First-principles data

VSnS3Se (P3m1)
functional: r²SCAN+D3(BJ)
formation energy from the elements: -0.7 eV per atom

InGa3Al3As7 (No. 160)
functional: DFT-HSE06
calculated direct band gap: 1.097 eV

LuSb2O4Cl (No. 123)
functional: DFT-HSE06
formation energy from the elements: -2.0 eV per atom

BaBO3 (No. 1), pressurized to 4.5 GPa
functional: evGW0@r²SCAN
calculated direct band gap: 6.655 eV

Zn4S2SeTe (I-4)
functional: DFT-PBEsol
calculated direct band gap: 1.437 eV

SrYGa4 (No. 119)
functional: r²SCAN+SOC
V/N: 23 Å³/atom

AgYTe2 (R3m)
functional: DFT-HSE06
lowest ω_opt(Γ) (< 0 if imaginary): 19.21 cm⁻¹

Pb2CdSn3Te6 (No. 12)
functional: DFT-PBEsol
V/N: 31 Å³/atom